Calculated properties

One Cl2 molecule in organosilica glass (SiCOH) with Si:CH3 = 3:2 (model composition Si27C18O45H54) (at one cell's lowest site, centred 2.81 Å from the nearest atom of the undisturbed glass, closest contact Cl to O 2.67 Å) was studied in rev-vdW-DF2 on r2SCAN+rVV10 geometries (remark: not checked against measurements; the glass is a bond-switching model; for the intact gas, which may also react with the glass), where its incorporation energy relative to the isolated gas species (negative if bound) equals -0.41 eV.
The reaction [C6H5N]H* + Ru(EtCp)2 → [C6H5N]Ru(EtCp)* + EtCpH (Ru(EtCp)2 = bis(ethylcyclopentadienyl)ruthenium) at a full inhibitor layer of aniline (bound by aniline → C6H6N* + ½ H2; 2.6 per nm²) on clean Mo(110) (1.54 nm² cell, gas at 10 Pa) was studied in transition-state theory on optB88-vdW//r2SCAN+rVV10 (remark: not checked against measurements; with estimated vibrations), where its log10 of the site-normalized net reaction rate in s⁻¹ at 150 °C, with competing channels neglected equals -27.9, its log10 of the site-normalized net reaction rate in s⁻¹ at 250 °C, with competing channels neglected equals -22.8 and its log10 of the site-normalized net reaction rate in s⁻¹ at 350 °C, with competing channels neglected equals -19.4.
the reaction cyclo[C(CH2CH3)CH2CH2CHCH]* → EtCpH* + H* on Al/Ni-terminated NiAl(110) (EtCpH: 1-ethylcyclopentadiene) was studied in rev-vdW-DF2, where its TS C···H distance (bond cleavage) equals 1.59 Å, its magnitude of the imaginary vibrational wavenumber at the saddle point, slab kept rigid equals 485 cm-1, its net adsorbate charge at the transition state from Bader analysis equals 0.01 e and its ZPE correction to Ea,fwd equals -0.18 eV.
Within r2SCAN ΔSCF on r2SCAN+rVV10 geometries, an F atom (bonded to Si of the surface) of reacted hexafluorobutadiene (split into C4F5 (on Co and Si) and F (on Si)) on CoSi2(111) (bare, Si-Co-Si termination) (coverage 0.91 per nm²) (remark: not checked against measurements; other products may be lower) is found to have a F 1s XPS chemical shift from F in the 1.35 Å F–C bond of gas-phase C4F6 (work function of the adsorbate-free surface added) of -3.92 eV, an initial-state part of the F 1s shift (relative to F bonded to C in gaseous C4F6, 1.35 Å from its heavy neighbour, after adding the adsorbate-free surface's work function) of -1.11 eV and a final-state (screening) part of the F 1s shift (relative to F bonded to C in gaseous C4F6, 1.35 Å from its heavy neighbour, after adding the adsorbate-free surface's work function) of -2.81 eV.
Within r²SCAN, Co at the interface of a Σ13 (320)[001] symmetric tilt bicrystal of fcc Cu (substituting for Cu, 1.45 solute atoms per nm²) (remark: the solute's site lies off the boundary plane) is found to have a closest Co-Cu approach of 2.64 Å, a q_Bader(Co solute) of 0.26 e, a grain boundary expansion relative to the clean boundary, measured along the boundary normal of 0.01 Å and a magnetic moment of the Co impurity of 1.95 μ_B.
(001) cleavage of tetragonal titanium monoaluminide (P4/mmm) (L10 structure, cut between atomic planes 2.03 Å apart, with Ti outermost on one side and Al on the other) was studied in r²SCAN (remark: not checked against measurements; r2SCAN probably overstates the clean faces' magnetism), where its relaxed cleavage energy (sum over both faces, 1×1 cell) equals 4.50 J/m2, its rigid decohesion energy (sum over both surfaces, no relaxation) equals 4.60 J/m2, its maximum traction under rigid separation equals 25.1 GPa, its critical opening δc at peak cohesive stress equals 0.8 Å and its unrelaxed cleavage energy per broken bond equals 0.57 eV.
Within r²SCAN, an O atom (bonded to 2 Ga and 1 Zn at 1.83 to 2.00 Å) in InGaZnO4 (amorphous, low density, 4.75 g/cm³) (defect-free, quenched sample 3) (remark: such values missed their lab check; a learned potential made the glass) is found to have a ¹⁷O C_Q of 5.82 MHz and a quadrupole asymmetry parameter η of 0.22.
The reaction HfCp2Me2 → Hf(C5H5)2Me* + Me* (HfCp2Me2 = bis(cyclopentadienyl)dimethylhafnium) at a full inhibitor layer of butanal (bound by butanal → C4H7O* + ½ H2; 4.0 per nm²), less one molecule per cell, on clean W(110) (1.48 nm² cell, gas at 10 Pa) was studied in transition-state theory on r2SCAN+rVV10 (remark: not checked against measurements; a higher saddle may lie on the way; from a constrained structure, not a true saddle; other bonds change too; the inhibitors move aside, over an unknown barrier; the top may be a constrained point on the way into the layer; with estimated vibrations), where its Arrhenius Ea of the reaction from the adsorbed state at 250 °C equals 0.58 eV, its log10 of the prefactor of the reaction from the adsorbed state in s⁻¹ at 250 °C equals 12.1, its log10 of the rate constant from the adsorbed state in s⁻¹ at 250 °C equals 6.4, its base-10 logarithm of the reverse rate coefficient in s⁻¹ at 250 °C equals -4.1 and its base-10 logarithm of the reactive sticking coefficient, 250 °C equals -3.4.
Pd on Co's site in B20 CoSi (P213) was studied in PBEsol (remark: not checked against measurements), where its relaxation volume ΔV_rel equals 6.0 Å^3, its strain derivative of the formation energy under tensile biaxial strain in the (001) plane equals -111 meV/% and its strain derivative of the defect formation energy under uniaxial tension along [100] equals -40 meV/%.
Within B2GP-PLYP-D3(BJ)//ωB97X-D3(BJ), the gas-phase ion-pair formation e⁻ + MoCl2(PMe3)2 → MoCl2(PMe3)⁻ + PMe3⁺ + e⁻ (remark: not checked against measurements; a ground state's spin is unsure) is found to have a 0 K thermochemical limit for the reaction of 8.50 eV.
Within rev-vdW-DF2, HF adsorbate on Ni-terminated δ-Ni2Si(100) (lattice axes b < a < c) (remark: this method missed its lab check on binding energies) is found to have a harmonic Gibbs free energy of adsorption at 10 Pa and 200 °C of 0.68 eV, a harmonic Gibbs free energy of adsorption at 10 Pa and 300 °C of 0.87 eV and a harmonic Gibbs free energy of adsorption at 10 Pa and 400 °C of 1.07 eV.
A C atom (in C4H8O; bonded to 2 H and 2 C; one of 2 alike) of reacted butanal (inserted into a surface Si-Si bond) on chlorine-passivated Si(100)-2×1 surface with a single Cl on every dimer atom (coverage 0.85 per nm²) was studied in HSE06 ΔSCF on r2SCAN+rVV10 geometries (remark: not checked against measurements; other products may be lower), where its core-level C 1s binding-energy shift (relative to C bonded to 2 H and 2 C in gaseous butanal, 1.52 and 1.52 Å from its heavy neighbours) equals -1.13 eV.
Within LC-ωPBE-D3(BJ)/SMD//B3LYP-D4, the aqueous cleavage of the Si-O bond of Si-OH at a corner of the cage Si4O6, whose other corners bear H (a cluster model of SiO2) by H3PO4 (3 further explicit waters, etchant at 1 mol/L, associative path) (remark: this method missed its lab check; in ωB97M-V/SMD it lies below a neighboring minimum, so is no barrier from that side) is found to have a G_rel of the 1st TS (forming Si–O bond, 25 °C, zero at separated reactants) of 34.6 kJ mol⁻¹.
Re on Si's site in β-Si3N4 (P63/m) (net spin 1 μB at charge -4 and 2 μB at charge -5, in a metastable form at charge -4) was studied in HISS (remark: one charge is never the lowest (negative U); a lower electronic state was found; an unsure charge correction; such values missed their lab check), where its relaxation energy in charge state -4, from the equilibrium geometry of charge state -5 equals 0.64 eV, its Huang–Rhys factor on the q = -4 potential energy surface, starting from the q = -5 structure equals 11, its effective phonon energy ħΩ in charge state -4, along the -4/-5 configuration coordinate equals 48 meV, its relaxation energy in charge state -5, from the equilibrium geometry of charge state -4 equals 0.65 eV, its Huang–Rhys factor on the q = -5 potential energy surface, starting from the q = -4 structure equals 11 and its effective phonon energy ħΩ in charge state -5, along the -4/-5 configuration coordinate equals 48 meV.
An O atom (neighbours Ga at 1.82 Å (which has 4 O), In at 2.08 Å (5 O), In at 2.23 Å (6 O); 3.39 Å from the defect) at an O vacancy (charge 0; the missing O was bonded to 3 In and 1 Zn; nearest metals Zn at 1.7 Å, In at 1.8 Å, In at 2.2 Å, In at 2.6 Å and Zn at 3.5 Å) in a-InGaZnO (In:Ga:Zn = 2:1:1) was studied in HSE06 ΔSCF on r2SCAN geometries (remark: not checked against measurements; a learned potential made the glass), where its XPS chemical shift ΔEb of the O 1s level relative to its mean in the defect-free film equals 0.13 eV.
Within HSE06 on r2SCAN geometries, an O atom (bonded to 2 In, 1 Ga and 1 Zn at 1.83 to 2.47 Å) in a-InGaZnO (In:Ga:Zn = 2:2:1) (defect-free, quenched sample 8) (remark: such values missed their lab check; a learned potential made the glass) is found to have a ¹⁷O C_Q of 4.27 MHz.
Within HSE06, As on N's site next to interstitial H in wurtzite GaN (P63mc) (in its lowest form at each charge) (remark: not checked against measurements) is found to have a lowest principal elastic dipole moment at charge -1 and EF = Ev (positive sign: defect expands the lattice) of 24.2 eV, a second-largest principal value of the elastic dipole tensor Pij at q = -1 with the Fermi level at the valence band edge (positive sign for expansion) of 24.4 eV and a most positive principal value of the elastic dipole tensor for charge state -1, Fermi level pinned at the VBM (positive for an expansive defect) of 30.3 eV.
Within r²SCAN, rutile titania is found to have a phonon band maximum for the 144-site supercell without the non-analytical correction (NAC) of 835 cm-1.
The etch step *Hf + *OH + HF(g) + NH3(g) → *Hf-F + H2O(g) + NH3(g) (HF turning OH into H2O, with NH3 as the proton's relay) on aminated monoclinic HfO2(001), with 3.8 bridging NH2 and 3.8 bridging OH per nm² (1.06 nm² cell) was studied in transition-state theory on r2SCAN+rVV10 (remark: not checked against measurements; the barrier may be largely the molecule's release from another site; the products lie above the transition state; the surface is metastable, as it has a lower form), where its log10 k (k in s⁻¹) at 25 °C, starting from the adsorbed state equals 5.0, its log10 k (k in s⁻¹) at 250 °C, starting from the adsorbed state equals 8.2 and its log10 k (k in s⁻¹) at 600 °C, starting from the adsorbed state equals 10.0.
Within LAK on r2SCAN geometries, an O atom (bonded to 1 In and 2 Ga at 1.86 to 2.15 Å) in a-InGaO (In:Ga = 2:1) (defect-free, quenched sample 1) (remark: such values missed their lab check; a learned potential made the glass) is found to have a ¹⁷O C_Q of 5.21 MHz.
Within ωB97M-V//r2SCAN+rVV10, the ligand transfer F* + AlCl3 → Cl* + AlFCl2, which hands Cl to a top Si atom (originally bonded to 3 O and 1 F) on α-cristobalite SiO2(101) with 4.9 F per nm² (1.63 nm² cell) (remark: r2SCAN+rVV10 missed its lab check on barriers; a higher saddle may lie on the way) is found to have an intrinsic activation energy (relative to the adsorbed reactant) of 0.91 eV, a TS energy relative to separated reactants of 0.20 eV, a backward barrier from the adsorbed product state of 0.73 eV and an overall barrier including desorption (largest rise from any state to a later one) of 0.99 eV.
Within r2SCAN-D4//PBE0-D3(BJ), the gas-phase reaction SiMeF3 → SiMeF2 + F is found to have a ΔH_diss(298 K) of the bond of 669.1 kJ mol⁻¹.
the gas-phase DI process e⁻ + Al(NH2)3 → 2e⁻ + Al(NH2)2⁺ + NH2 was studied in PBE0-D3(BJ)//ωB97X-D3(BJ) (remark: not checked against measurements), where its 0 K thermochemical limit for the reaction equals 11.09 eV.
Within r²SCAN, W substituting for Si at the coincidence interface of tetragonal WSi2(110) with N-terminated TiN(111) (substituting on the most open Si site, one antisite atom per 0.71 nm², matched at 4:9 surface cells, rotated by 0.2°, TiN strained by 1.2% and 0.4%) (remark: not checked against measurements; an idealized interface, with no sites tried inside the TiN; the antisite atom relaxes over 1 Å off that site) is found to have an energy change on moving the solute from a substitutional site in bulk WSi2 to the segregation site of -2.33 eV.